Calculated properties

Crystal	Symmetry	Case	Method	Remark	Result
Al6Ni4CoRh	Pmm2	-	r2SCAN	-	D(E) averaged from about 0.4 eV below to about 0.4 eV above EF 0.403 states/eV per atom; spin polarization near the Fermi level -7.76 %; largest local spin magnetic moment μ_spin 1.090 μB
Ba2CaMg3	P4/mmm	La substituting for Ca, 1 in 4	HSE06	-	D(E) averaged from about 0.4 eV below to about 0.4 eV above EF 0.788 states/eV per atom
Nb8Na3K3P5O35	R32	chlorine substituting for oxygen (Cl_O) (site 6 of 7), 1/35 substitution	LDA	-	D(E) averaged from about 0.4 eV below to about 0.4 eV above EF 0.168 states/eV per atom
Ir2LaGeSi	I4mm	-	HLE17	-	D(E) averaged from about 0.4 eV below to about 0.4 eV above EF 0.784 states/eV per atom
WV15	Cmmm	neutral vanadium vacancy (Vac_V) (site 1 of 7), 32-site supercell	HSE06	-	D(E) averaged from about 0.4 eV below to about 0.4 eV above EF 1.164 states/eV per atom
WPt5	R32	neutral W vacancy, 24-atom cell	r2SCAN	-	D(E) averaged from about 0.4 eV below to about 0.4 eV above EF 0.862 states/eV per atom
TaNb2MoC2	P3m1	Si substituting for C (next to 6 Nb), 1 in 8	HISS	-	D(E) averaged from about 0.4 eV below to about 0.4 eV above EF 0.286 states/eV per atom
Pd2PtSrAs	C2/m	-	r2SCAN	-	D(E) averaged from about 0.4 eV below to about 0.4 eV above EF 0.441 states/eV per atom
NiPdCo2	P-6m2	-	r2SCAN-L	-	D(E) averaged from about 0.4 eV below to about 0.4 eV above EF 1.041 states/eV per atom; spin polarization near the Fermi level -68.38 %; largest local spin magnetic moment μ_spin 1.814 μB
V2GdO4	I41/amd	-	optB86b-vdW+U	not the ground state	D(E) averaged from about 0.4 eV below to about 0.4 eV above EF 0.501 states/eV per atom; spin polarization near the Fermi level 20.10 %; largest local spin magnetic moment μ_spin 6.865 μB
Rh5Te8	P-3m1	-	LDA	-	D(E) averaged from about 0.4 eV below to about 0.4 eV above EF 0.584 states/eV per atom
IrRh3Ge4	Pm	neutral carbon interstitial defect (C_i), 32-site supercell	PBEsol	-	D(E) averaged from about 0.4 eV below to about 0.4 eV above EF 0.291 states/eV per atom
ordered In0.5Ga0.5Sn	P4/mmm	zinc substituting for gallium (Zn_Ga), 1/8 substitution	r2SCAN+D3(BJ)-ATM	doubtful: the cells may differ in a second way, such as a distortion that only some of them made, so their differences needn't come from the stated change	D(E) averaged from about 0.4 eV below to about 0.4 eV above EF 0.449 states/eV per atom
Nb3ZrN4	P-6m2	-	r2SCAN	-	D(E) averaged from about 0.4 eV below to about 0.4 eV above EF 0.253 states/eV per atom
NbHf4C5	C2/m	neutral hafnium vacancy (V_Hf) (site 2 of 2), 30-site supercell	TM	-	D(E) averaged from about 0.4 eV below to about 0.4 eV above EF 0.240 states/eV per atom
ordered Sc4SnSe0.5S2.5	Immm	-	HISS	-	D(E) averaged from about 0.4 eV below to about 0.4 eV above EF 0.322 states/eV per atom; ΔH_mix relative to Sc4SnSe3 (Cmmm) and Sc4SnS3 (Cmmm) 16.84 meV/atom
Sr3LaTa2Fe2O12	P1	-	HSE06	-	D(E) averaged from about 0.4 eV below to about 0.4 eV above EF 0.021 states/eV per atom; spin polarization near the Fermi level -100 %; largest local spin magnetic moment μ_spin 4.189 μB
Ag6Ba2As5	I4/mmm	neutral arsenic vacancy (V_As) (site 1 of 3), 26-site supercell	PBEsol	-	D(E) averaged from about 0.4 eV below to about 0.4 eV above EF 0.308 states/eV per atom
PdCu4In	F-43m	-	OFR2	-	D(E) averaged from about 0.4 eV below to about 0.4 eV above EF 0.366 states/eV per atom
Ni2Mg	Fd-3m	silver substituting for nickel (Ag_Ni), 1/16 substitution	TM	-	D(E) averaged from about 0.4 eV below to about 0.4 eV above EF 0.903 states/eV per atom
MoNb4S10	R3m	-	rev-vdW-DF2	-	D(E) averaged from about 0.4 eV below to about 0.4 eV above EF 0.587 states/eV per atom
PtNi3	P63/mmc	-	HSE06	-	D(E) averaged from about 0.4 eV below to about 0.4 eV above EF 0.432 states/eV per atom; spin polarization near the Fermi level -55.26 %; largest local spin magnetic moment μ_spin 1.127 μB
rock-salt GaTe	-	antimony substituting for gallium (Sb_Ga), 1/16 substitution	r2SCAN	-	D(E) averaged from about 0.4 eV below to about 0.4 eV above EF 0.384 states/eV per atom
In2PtBa	P21/m	-	LDA	-	D(E) averaged from about 0.4 eV below to about 0.4 eV above EF 0.453 states/eV per atom